Within rev-vdW-DF2//r2SCAN+rVV10, the reaction SiCl4(g) → SiCl3* + Cl* (dissociative adsorption) at two neighbouring atoms of a step's edge (bare Si and bare Si) on 2×1-reconstructed Si(001) with unrebonded SB steps, otherwise H-terminated (4.73 nm² surface cell) (remark: r2SCAN+rVV10 missed its lab check on barriers; a spin crossing wasn't calculated) is found to have an activation barrier (from the adsorbed state) of 0.65 eV, a transition-state energy (relative to the separated reactants) of 0.28 eV, a reverse barrier of 2.52 eV and an overall barrier (largest rise from any state to a later one) of 0.65 eV.
Within rev-vdW-DF2//r2SCAN+rVV10, the etch step (*O)2Si(OH)2 + H2O(g) → (*O)Si(OH)3 + *OH (H2O breaking the Si-O back bond) on amorphous SiO2 with 4.1 OH per nm² (at a site where one Si atom starts bonded to O at 1.60, O at 1.63, O at 1.64, O at 1.64 Å, 1.45 nm² cell) (remark: r2SCAN+rVV10 missed its lab check on barriers; a higher saddle may lie on the way; one patch of a glass that a learned potential made; one site of one small amorphous model; the surface is metastable, as it has a lower form) is found to have an activation barrier (from the adsorbed state) of 1.19 eV and a transition-state energy (relative to the separated reactants) of 0.65 eV.